Task: estimate the r2SCAN+rVV10 result for tetragonal (P4mm) BaTiO3(001) sandwiched between short-circuited Cr(001) electrodes (16 cation planes thick, ending in TiO2 below and BaO above, bcc Cr strained to fit the film, abrupt single-domain model, polarized away from the top interface, at the interface that the polarization points away from) (remark: not checked against measurements).
Answer: areal density of contacts between oxygen in the film and chromium in the electrode 6.4 per nm², d_min(O_film–Cr_electrode) 1.75 angstrom, mean separation of film O and electrode Cr atoms in contact across the interface 1.75 angstrom, areal density of contacts between barium in the film and chromium in the electrode 31.8 per nm², d_min(Ba_film–Cr_electrode) 2.76 angstrom and mean separation of film Ba and electrode Cr atoms in contact across the interface 3.49 angstrom